DFT results

r2SCAN+rVV10 gives the band of the antisymmetric deformation of CH3 bonded to C (mixed with the antisymmetric deformation of CH3 bonded to N; scissor of CH2 bonded to C and N; 8 modes per cell) at the reacting site after the step Hf(NEtMe)4 → Hf(NEtMe)3* + NEtMe* on bare p(2x2) Si(100) slab with buckled Si–Si dimers (1.2 nm² supercell) (remark: not checked against measurements; this method's intensities are noisy on Si and Ge, and weak ones by twofold or more; the product may have lower forms) an I$_{IR}$ per cell (E ⊥ surface) of 4.9 km/mol.
rev-vdW-DF2 predicts that the band of the Si-O stretch of O bonded to Hf and Si (mixed with the Hf-O stretch of O bonded to Hf and Si; motion of the slab's own bonds; one mode per cell) at the reacting site after the step O-H* + HfCp(NMe2)3 → O-Hf(C5H5)(NMe2)2* + HNMe2 on α-cristobalite SiO2(101) with 4.9 single silanols per nm² (1.6 nm² cell) (remark: not checked against measurements; the product may have lower forms) has an I$_{IR}$ per cell (E ⊥ surface) of 360 km/mol.